DFT results

Task: estimate the PBEsol result for O atoms randomly occupying interstitial sites in trinickel aluminide (Ni₃Al) (space group Pm3̄m) (c = 5.8/100 per lattice site, FM starting guess) (remark: any ferromagnetism of this host is weak, and may not be real).
Answer: mean absolute value of the on-site magnetic moments mi 0.11 μ_B and largest absolute magnetic moment on any atom 0.30 μ_B